Computed values

gaseous Se(OH), name: hydroxoselenium / ωB97M-V//ωB97X-D3(BJ) (remark: not checked against measurements) / IP_vert 9.27 eV / adiabatic ionization energy (AIE) 9.13 eV / electron affinity at the fixed neutral geometry 1.53 eV / adiabatic electron affinity (AEA) 1.71 eV / VDE of the anion 1.85 eV
one Ru atom replacing one Si atom 3.0 Å under the Si-terminated (111) face of NiSi<sub>2</sub>, Ru displaced from the lattice site after relaxation / r²SCAN+rVV10 on rescaled rev-vdW-DF2 geometries (remark: the same calculation in rev-vdW-DF2 missed its lab check on pure metals) / Ru_Si defect formation energy with chemical potentials from solid Ru and solid Si 0.44 eV / segregation energy ΔE<sub>seg</sub> referenced to a like site 4.6 Å beneath the surface (negative values favour this site) 0.16 eV
OH⁻-induced Si–O scission of SiF<sub>3</sub>-OSi(NH<sub>2</sub>)<sub>3</sub> (SiON cluster model) in water, 3 extra explicit H2O, [etchant] = 1 M, associative pathway / ωB97M-V/SMD//B3LYP-D4 (remark: this method missed its lab check) / gas-phase electronic term ΔE‡_gas of the Gibbs energy of activation at 25 °C 124.7 kJ mol⁻¹ / implicit-solvent correction to the activation free energy at 25 °C -66.9 kJ mol⁻¹ / zero-point energy contribution to the Gibbs free energy of activation at 25 °C -3.2 kJ mol⁻¹ / thermal enthalpy correction to ΔG‡ (excluding ZPE) at 25 °C 0.4 kJ mol⁻¹ / −TΔS‡ at 25 °C -0.7 kJ mol⁻¹
the gas-phase reaction TaBr4 → TaBr3 + Br / rev-vdW-DF2//PBE0-D3(BJ) (remark: not checked against measurements; a ground state's spin is unsure) / molar reaction enthalpy at 298 K 379.6 kJ mol⁻¹
Pt<sub>2</sub>Al<sub>3</sub> (space group P-3m1, no. 164), Al_Pt–V_Pt defect complex / RPBE (remark: not checked against measurements) / binding energy of the complex (Pt vacancy and Al on Pt's site, positive = bound) 0.16 eV
bare W(110) surface, reaction Ru(EtCp)2 → C14H17Ru* + H* (by C-H scission; Ru(EtCp)2 = bis(ethylcyclopentadienyl)ruthenium) at a full inhibitor layer of trimethoxy(propyl)silane (bound by Si(nPr)(OMe)3 → SiC5H13O2* + CH2O* + ½ H2; 2.0 per nm²), surface cell area 1.48 nm² / optB88-vdW//r²SCAN+rVV10 (remark: not checked against measurements; the inhibitors move aside, over an unknown barrier) / E<sub>TS</sub> relative to the separated reactants 0.28 eV / E<sub>a</sub> from the adsorbed state 1.58 eV / transition-state energy difference between the inhibited and uninhibited surfaces (inhibited − uninhibited, each at its best site) 3.40 eV / E(adsorbed products) − E(separated reactants) -0.71 eV
Ag adatom on free-standing single-layer 1H-MoS<sub>2</sub> containing three empty S columns about one ring, adsorption site, 75-atom periodic sheet / r²SCAN+rVV10 / highest occupied eigenvalue aligned to the electrostatic vacuum potential on the atom's side -5.56 eV / LUMO energy relative to the vacuum level on the atom's side -5.16 eV
m-ZrO<sub>2</sub> (011) slab in vacuum (P21/c, 16 cation layers), clean slab / r²SCAN+rVV10 (remark: not checked against measurements) / average bond length d<sub>avg</sub> in cation layer 7 from the surface (mean of both sides of the slab) 2.143 Å / average bond length d<sub>avg</sub> in cation layer 8 from the surface (mean of both sides of the slab) 2.143 Å
beta-Si3N4 (space group P63/m), Ge on Si's site next to interstitial O, charge -1, spin 1/2, about C1 symmetry, nucleus: Si with 4 N at 1.72 to 1.75 Å, 2.98 Å from the atom with the most spin / r²SCAN on HSE06 geometries (remark: this charge is never the stable one; the isotropic part lacks core polarization) / isotropic HFCC of ²⁹Si 1.58 MHz / ²⁹Si anisotropic HFCC A<sub>aniso</sub> (A∥ = A<sub>iso</sub> + 2A_aniso) -0.59 MHz
Mo (space group Im-3m), randomly placed interstitial C atoms, 6.0 per 100 lattice sites / r²SCAN on PBEsol geometries / N(E<sub>F</sub>) 0.62 states/(eV atom)
the reaction CHNH* → HCN* + H* on Si/Ti-terminated C54-TiSi2(131) (axes a < b < c) / optB88-vdW//rev-vdW-DF2 (remark: the same calculation in rev-vdW-DF2 missed its lab check) / energy barrier for the surface reaction from the adsorbed initial state 1.08 eV
amorphous InGaZnO<sub>4</sub>, O atom (bonded to 1 In and 3 Zn; 3.04 Å from the defect) at an O vacancy holding one H (charge +1; as H on metal; the missing O was bonded to 1 Ga and 3 Zn; nearest metals Zn at 1.8 Å, Zn at 1.9 Å, Zn at 2.6 Å, Ga at 3.0 Å and In at 3.4 Å) / HSE06 on r²SCAN geometries (remark: such values missed their lab check; a learned potential made the glass) / electric quadrupole coupling constant C_Q of the O-17 nucleus -2.15 MHz
gaseous ZrCl4(OMe2), name: tetrachloro(dimethyl ether)zirconium / ωB97M-V//ωB97X-D3(BJ) / Cl 3p weight in the hole orbital created by vertical ionization 98 % / r.m.s. radius of the orbital that loses an electron on vertical ionisation 2.2 Å
gaseous Si(CH3)3(N(CH3)2), 10 Pa in 100 Pa of N2 / unimolecular rate theory on ωB97M(2)//PBE0-D3(BJ) (remark: the same calculation in ωB97M-V missed its lab check on main-group rates; faster routes may be missing) / upper bound on the total one-step unimolecular decomposition rate constant, as log10(k/s⁻¹), at 100 °C -30.3 / upper bound on the total one-step unimolecular decomposition rate constant, as log10(k/s⁻¹), at 200 °C -19.8 / upper bound on the total one-step unimolecular decomposition rate constant, as log10(k/s⁻¹), at 300 °C -12.9 / upper bound on the total one-step unimolecular decomposition rate constant, as log10(k/s⁻¹), at 400 °C -8.0 / T(k<sub>tot</sub>,upper = 0.01 s⁻¹) for one-step unimolecular decomposition 590 °C
layered hexagonal AlN doped with 66.7 cat% Ga, held flat, stress-free, Ga<sub>32</sub>Al<sub>16</sub>N<sub>48</sub> SQS supercell, one configuration / HSE06 on r²SCAN+rVV10 geometries (remark: this method missed its lab check) / calculated E<sub>g</sub> (counting any defect levels) 3.29 eV
monolayer MoS2, with one top S in 16 missing, etch step SOCl2(g) → Cl (on 3 Mo) + SOCl (near the surface, with no covalent bond to it) (SOCl2 breaking its S-Cl bond), cell area 1.40 nm² / HSE06-D3(BJ)//r²SCAN+rVV10 (remark: its k-points omit Γ, so the gap may be too wide) / calculated thin-slab energy gap before the reaction step, taking surface states into account 1.68 eV / E<sub>HOMO</sub> − E<sub>vac</sub> of the slab before reaction -6.28 eV / slab conduction band minimum (CBM) including surface states, relative to vacuum, before reaction -4.60 eV / calculated thin-slab band gap including surface states at the transition state 1.38 eV
amorphous InGaZnO_x (In/Ga/Zn molar ratio 4/2/3), O atom (of those within 4 Å) whose 1s level changes most at interstitial H (charge -1) / LAK ΔSCF on r²SCAN geometries (remark: not checked against measurements; a learned potential made the glass; some sites include a lasting rearrangement of the glass; most sites probably have a lower form) / 1σ width of the O 1s core-level shift (CLS) distribution for 23 sites 0.42 eV
gaseous CF3CN, name: trifluoroacetonitrile / CCSD(T)//ωB97X-D3(BJ) (remark: not checked against measurements) / VDE of the anion 1.01 eV
(101)-oriented alpha-cristobalite SiO<sub>2</sub> with a silanol number of 4.9 OH/nm2 (all single silanols), reaction O-SiH2(NEt2)* + H → O-SiH2(NEtCHMe)* + H2 (hydrogen abstraction by a radical; following O-H* + SiH2(NEt2)2 → O-SiH2(NEt2)* + HNEt2; the grafted Si is bonded to one O of the surface), cell area 1.63 nm² / transition-state theory on HSE06-D3(BJ)//r²SCAN+rVV10 with a CCSD(T) cluster correction (remark: not checked against measurements) / log10 of the barrier-crossing rate in s⁻¹ per vacant site from the gas phase at 100 °C and 1 Torr 2.1 / log10 of the barrier-crossing rate in s⁻¹ per vacant site from the gas phase at 200 °C and 1 Torr 2.8 / log10 of the barrier-crossing rate in s⁻¹ per vacant site from the gas phase at 300 °C and 1 Torr 3.2 / log10 of the barrier-crossing rate in s⁻¹ per vacant site from the gas phase at 400 °C and 1 Torr 3.5
VN (space group P-6m2), neutral N vacancy, rich limits set by the pure elements or spontaneous vacancies, ignoring other compounds / RPBE on r²SCAN geometries (remark: not checked against measurements) / E<sub>f</sub> (V-rich) 1.02 eV / E<sub>f</sub> (N-rich) 2.97 eV
gas-phase DEA reaction TiF<sub>2</sub>(NH<sub>3</sub>) + e⁻ → TiF(NH<sub>3</sub>) + F⁻ / ωB97M-V//ωB97X-D3(BJ) (remark: not checked against measurements; a ground state's spin is unsure) / thermochemical threshold E<sub>th</sub>(0 K) 3.39 eV
decomposition of CH<sub>3</sub>NCH<sub>2</sub>* into CH<sub>2</sub>NCH<sub>2</sub>* and H* over the Mo/Si-terminated (110) facet of MoSi<sub>2</sub> in its tetragonal phase / optB88-vdW//rev-vdW-DF2 (remark: the same calculation in rev-vdW-DF2 missed its lab check) / energy barrier for the surface reaction from the adsorbed initial state 1.00 eV / transition-state energy relative to the gas-phase reactant -1.09 eV
product complex (PC) of Hf(CH<sub>3</sub>CH<sub>2</sub>NCH<sub>3</sub>)<sub>4</sub>(g) + SiH<sub>3</sub>OH(g) → Hf(CH<sub>3</sub>CH<sub>2</sub>NCH<sub>3</sub>)<sub>3</sub>(OSiH<sub>3</sub>)(g) + CH<sub>3</sub>CH<sub>2</sub>NHCH<sub>3</sub>(g), singlet; second reactant: a molecular model of a lone silanol, in its smallest model; surface modeled: silica / r²SCAN-D4//ωB97X-D3(BJ) (remark: not checked against measurements) / 298 K enthalpy referenced to the isolated reactants -153.5 kJ mol⁻¹
Cu in place of one Si atom 3.8 Å below the Co/Si-terminated CoSi2(110) surface / rev-vdW-DF2 / height of Cu relative to the top atomic plane of the clean surface -3.78 Å / off-center displacement of Cu 0.02 Å / Cu–Co NN distance 2.37 Å / Cu–Si NN distance 2.62 Å / Cu Bader charge 0.06 e / maximum host-atom displacement 0.10 Å
the aqueous cleavage of the Si-Cl bond of Si(SiH3)3-Cl (a cluster model of silicon after a halogen's etch) by HO2⁻ (keeping its O-O bond), 3 further explicit waters, etchant at 1 mol/L, associative path / r²SCAN-D4/SMD//B3LYP-D4 (remark: this method missed its lab check; rough, as its top isn't a saddle) / overall free-energy barrier ΔG‡ (25 °C, largest climb from the reactants or any earlier minimum) 36.0 kJ mol⁻¹ / log10 of the Eyring rate constant per bond (s⁻¹) at 25 °C and 1 M etchant 6.5
amorphous In-Zn oxide (In:Zn = 1:1), O atom (neighbours Zn at 1.97 Å (which has 4 O), In at 2.12 Å (6 O), In at 2.16 Å (6 O), Zn at 2.22 Å (5 O)), defect-free, quenched sample 2, 1 eV broadening, energy scale calibrated to ZnO's measured peak / r²SCAN with a full core hole (remark: not checked against measurements; a learned potential made the glass) / O K-edge absorption intensity at the top of peak 1 of 2 (as a cross section) 1.29 Mb / O K-edge XAS intensity at the top of peak 2 of 2 (as a cross section) 0.78 Mb
amorphous InGaZnO_x (In/Ga/Zn molar ratio 1/2/1), Ga atom (bonded to 4 O and 1 H; to 4 O without the defect; 1.95 Å from the defect) at an O vacancy holding two H (charge 0; as two H on metals; the missing O was bonded to 3 In; nearest metals In at 2.1 Å, In at 2.1 Å, In at 2.1 Å, Ga at 3.2 Å and Zn at 3.7 Å) / HSE06 on r²SCAN geometries (remark: such values missed their lab check; a learned potential made the glass; the sign means little, as η is near 1) / quadrupole interaction constant C_Q of the ⁷¹Ga nucleus -15.6 MHz
gaseous Ir(NMe2), name: (dimethylamido)iridium / r²SCAN-D4//ωB97X-D3(BJ) (remark: not checked against measurements) / IP_vert 7.39 eV / electron affinity at the fixed neutral geometry 0.79 eV / adiabatic electron affinity (AEA) 0.89 eV / VDE of the anion 1.04 eV
amorphous InGaZnO_x (In/Ga/Zn molar ratio 10/1/1), In atom (bonded to 6 O; 2.97 Å from the defect) at interstitial H (charge -1; as H on metal; nearest metals In at 1.9 Å, In at 1.9 Å, In at 2.4 Å, Zn at 2.7 Å and In at 3.0 Å) / DFT (r2SCAN) (remark: such values missed their lab check, which had only other elements; a learned potential made the glass; usually not the lowest form at this charge) / ¹¹⁵In nuclear quadrupole coupling constant (C_Q) 154 MHz / quadrupole asymmetry parameter η 0.35
AlCl3 on an a-Al2O3 surface with an OH density of 7.2 nm⁻², molecular adsorption, coverage 0.90 nm⁻² / r²SCAN+rVV10 (remark: one small patch, and a learned potential made the glass; the surface is metastable, as it has a lower form; a bond of the surface opens) / net charge of the adsorbed species by Bader partitioning 0.00 e / adsorption-induced vacuum level shift 0.96 eV
amorphous In-Ga-Zn oxide (In:Ga:Zn = 2:2:1), O atom (bonded to 1 Ga and 2 Zn; 3.99 Å from the defect) at interstitial H (charge +1; as a hydroxyl; nearest metals Ga at 2.3 Å, Ga at 2.5 Å, Zn at 2.6 Å, In at 2.7 Å and Zn at 3.2 Å) / LAK on r²SCAN geometries (remark: such values missed their lab check; a learned potential made the glass) / electric quadrupole coupling constant C_Q of the O-17 nucleus 4.74 MHz
abstraction reaction InF<sub>3</sub> + H → InF<sub>2</sub> + HF in the gas phase / ωB97X-D3(BJ) / distance between the In and F atoms of the reacting bond in the first reactant 1.92 Å / Mayer bond order (MBO) of the reactive In–F bond in the first reactant 0.91 / Hirshfeld charge of In in the first reactant 0.99 e